DFT results

At the ωB97M-V/C-PCM//B3LYP-D4 level, the aqueous cleavage of the Ge-O bond of Ge(OH)2F-OGe(OH)3 (a cluster model of GeO2) by HF2⁻ (3 further explicit waters, etchant at 1 mol/L, associative path) (remark: this method missed its lab check) shows a ΔG‡(25 °C, largest rise from reactants or any earlier minimum) of 42.0 kJ/mol and a lg(k/s⁻¹) per bond from Eyring theory at 25 °C and c(etchant) = 1 mol/L of 5.4. At the binary-encounter-Bethe (BEB) theory on Hartree-Fock orbitals with an ωB97M-V threshold level, gaseous Ta(vinyl)F4 (name: tetrafluoro(vinyl)tantalum) (remark: not checked against measurements; Hartree-Fock's electronic state may differ from DFT's) shows a total EI cross section (12 eV) of 0.101 Å², a total EI cross section (15 eV) of 0.587 Å², a total EI cross section (20 eV) of 1.88 Å², a total EI cross section (30 eV) of 5.40 Å², a total EI cross section (50 eV) of 9.05 Å² and a total EI cross section (70 eV) of 10.5 Å².